Crystal & Space group & Theory & Result \\
\hline
Al$_6$NP$_4$As & P3m1, No. 156 & DFT-HSE06 & calculated smallest direct gap 0.989 eV; hole effective mass (harmonic mean over directions) 0.363 mₑ \\
Nb$_5$Bi & Cmmm, No. 65 & DFT-r2SCAN & electronic density of states near the Fermi level (within about 0.4 eV) 0.759 states/eV per atom \\